{"compound": "Al16Hf6GeSiO40", "space_group": "Pmm2, No. 25", "method": "r2SCAN0", "calculated bandgap [eV]": 7.23}
{"compound": "Li2MgF4", "space_group": "P4122, No. 91", "method": "HSE06", "calculated bandgap [eV]": 10.12}
{"compound": "AlGeP", "space_group": "P3m1, No. 156", "method": "DD-r2SCANH with spin-orbit coupling", "calculated bandgap [eV]": 1.32}
{"compound": "Ba4IrO7", "space_group": "P-1, No. 2", "method": "HSE06", "calculated bandgap [eV]": 2.19}
{"compound": "Ba2SiSe2S2", "space_group": "P21/m", "method": "DD-r2SCANH with spin-orbit coupling", "calculated bandgap [eV]": 4.35}
{"compound": "Na3Fe4O8", "space_group": "P-1, No. 2", "method": "r2SCAN+U+rVV10", "calculated bandgap [eV]": 0.38}
{"compound": "Na4MgAl2GeO8", "space_group": "Pc", "method": "r2SCAN", "calculated bandgap [eV]": 4.03}
{"compound": "Mg6AsPN2", "space_group": "R32, No. 155", "method": "r2SCAN+rVV10", "calculated bandgap [eV]": 2.05}